one zirconium atom on an unsupported hexagonal BN monolayer with a 21.8° tilt boundary of five- and seven-membered rings, with B-B bonds was studied in r2SCAN+rVV10 (remark: not checked against measurements; assumes that the spin changes freely), where its activation energy for passing through the sheet from above, starting from the landing site equals 2.91 eV and its Ea for penetration of the sheet from below, from the landing site equals 3.26 eV.

a shorted capacitor of polar (Pca21) Hf0.5Zr0.5O2 (001) between W(110) electrodes (8 cation planes thick, ordered alloy, at -2% biaxial strain, bcc W strained to fit the film, abrupt single-domain model, polarization counted from cubic fluorite) was studied in HSE06 band edges on the r2SCAN+rVV10 line-up (remark: this method missed its lab check), where its Φn (P pointing away from the interface) equals 2.10 eV, its conduction-band offset from the electrode Fermi level (P toward the interface) equals 2.33 eV, its hole Schottky barrier height with polarization pointing away from the interface equals 3.67 eV and its hole Schottky barrier height with polarization pointing toward the interface equals 3.44 eV.

CH3C(CH)N adsorbed on Mo(111) was studied in rev-vdW-DF2, where its total net Bader charge summed over the adsorbate atoms equals -1.54 e, its Δφ on adsorption at 1.2 nm² per adsorbate equals -0.33 eV and its highest-frequency harmonic mode of the adsorbate equals 3023 cm^-1.

Within ωB97M-V//ωB97X-D3(BJ), the gas-phase dissociation InH2(NEt2)⁺ → InH(NEt2)⁺ + H (remark: not checked against measurements) is found to have a fragmentation energy at 0 K of 1.93 eV.

Within CCSD(T)//ωB97X-D3(BJ), the gas-phase dissociation SiMe2(NC4H8) → SiMe2 + NC4H8 (ligand: pyrrolidino) (remark: not checked against measurements) is found to have a bond dissociation energy at 0 K of 2.89 eV.

Within r2SCAN, oxygen diffusing interstitially in hexagonal Ru in No. 194 (at the highest-energy transition state for diffusion along [001], O coordinated by 3 Ru) is found to have a vibrational quantum of O for the lower of two modes orthogonal to the reaction coordinate (rigid host) of 93 meV and a ħω of O (stiffer of two modes perpendicular to the path, fixed host) of 93 meV.

L12 ZrRh3 (r2SCAN-relaxed structure) was studied in LAK, where its Fermi velocity averaged over the Fermi surface equals 5.75 ×10⁵ m/s.

An N atom (in C4H12NSi; bonded to H, C and Si; accepting an H bond from O) of the adsorbed product of the step O-H* + SiH2(NHtBu)2 → O-SiH2(NHtBu)* + tBuNH2 on hydroxylated α-Al2O3(0001), with 15.3 bridging OH per nm² (coverage 0.73 per nm²) was studied in PBEsol ΔSCF on r2SCAN+rVV10 geometries (remark: its lab check passed, but had no case like this; the product may have lower forms), where its N 1s core-level binding energy (CLBE, from the surface's pre-adsorption vacuum level, aligned to one measured peak) equals 402.78 eV.

Within PBEsol, rutile TiO2 ((001) film strained 25% of the way to the lattice of WO2, space group I-4, the ideal rutile cell's axes a ≤ b) (remark: the same calculation in r2SCAN+rVV10 missed its lab check; r2SCAN+rVV10 missed a lab check of how strain shifts anatase's soft mode; undoped rutile TiO2 comes out much too soft) is found to have a soft-mode wavenumber along a of 106 cm^-1, a soft-mode frequency (E ∥ b) of 106 cm^-1, a frequency of the c-polarised soft phonon of 102 cm^-1, an a-axis soft-mode contribution normalized to the a-axis ionic dielectric constant of 0.39, a Δε_soft/ε_ion along b of 0.39 and a c-axis soft-mode contribution normalized to the c-axis ionic dielectric constant of 0.20.

Within transition-state theory on optB88-vdW//r2SCAN+rVV10 (no better than guessing on published processes), the initial uptake of RuO4 after the inhibitor butylamine (100 Pa; a layer with a one-molecule gap in each cell wherever it stays) on bare Ru(0001) vs. methylated a-SiO2 as a SiOCH model (2.8 nm⁻² Si-CH3, 1.4 nm⁻² OH) (under 10 Pa of precursor) (remark: r2SCAN+rVV10 missed its lab check on sticking probabilities; first steps on ideal surfaces, not a film's selectivity; one patch of a glass that a learned potential made; the slab may have a lower form; this approach missed its lab check on selectivity; uptake on Ru(0001) may be too high; uptake on SiOCH may be too low) is found to have a log10 of the ratio of the uptake rate on Ru(0001) to that on SiOCH at 150 °C of 12.0, a log10 of the ratio of the uptake rate on Ru(0001) to that on SiOCH at 250 °C of 10.5 and a log10 of the ratio of the uptake rate on Ru(0001) to that on SiOCH at 350 °C of 9.5.

Within r2SCAN + T-matrix and Boltzmann transport, gallium incorporated on the germanium sublattice in argutite (GeO2) (charge state -1, free-carrier scattering neglected, defect concentration 1 × 10²⁰ cm⁻³, directionally averaged) (remark: this method missed its lab check on dopants that give free carriers) is found to have a LTC at 300 K with the defect modelled solely by its mass difference ΔM of 53.5 W/m·K.

A vacant nitrogen site in h-BN in No. 194 (at the measured lattice, charge 0, spin 1/2, about Cs symmetry, nucleus: B with 2 N at 1.44 Å, with the most spin) was studied in HSE06 (remark: in a test radical the isotropic part was over 25% off the all-electron value), where its isotropic ¹¹B hyperfine coupling constant equals 271 MHz and its A_dip(¹¹B) (A∥ = A_iso + 2A_dip) equals 20.2 MHz.

H_i in an m-HfO2(001) stack with TaC(001) electrodes on both sides (at interface 1, 1.9 Å away from the last atomic plane of the electrode, 7.5×10¹³ cm⁻²) was studied in HSE06 (remark: one site in one model; not checked against measurements), where its formation energy at the Fermi energy of the electrode, using the H2 molecule as the chemical potential reference equals -0.10 eV.

Zr3As2 in Pnma (r2SCAN structure, axes b < c < a) was studied in HSE06 + Boltzmann transport with a constant mean free path (remark: the same calculation in r2SCAN missed its lab check; a component's sign depends on the scattering that is assumed), where its low-field ordinary Hall constant at 295 K for a field applied along the a direction (positive if hole-like) equals -1.31 ×10⁻¹⁰ m³/C, its ordinary low-field Hall coefficient RH for B ∥ b at 295 K (negative for electrons) equals -19.9 ×10⁻¹⁰ m³/C, its initial slope dρ_H/dB of the ordinary Hall resistivity at 295 K for B ∥ c (negative if electron-like) equals 5.06 ×10⁻¹⁰ m³/C and its directional mean of the ordinary Hall coefficient for ωcτ ≪ 1 at 295 K (RH < 0 for electrons) equals -5.38 ×10⁻¹⁰ m³/C.

Within PBEsol on HSE06 geometries, O on As's site next to a vacancy of Ga in zinc-blende GaAs in F-43m (charge -1, spin 1/2, about Cs symmetry, nucleus: Ga with 4 As at 2.43 to 2.48 Å, 2.43 Å from the atom with the most spin, mean of 2 alike) (remark: rough, as it's sensitive to the k-mesh; the isotropic part lacks core polarization) is found to have an isotropic hyperfine parameter a(⁶⁹Ga) of -9.10 MHz and a ⁶⁹Ga anisotropic hyperfine parameter b (A∥ = a + 2b) of 1.86 MHz.

gaseous Si(NH2)3(OSiCl2(CH2CH2CH3)) was studied in ωB97X-D3(BJ), where its net dipole moment equals 1.90 D.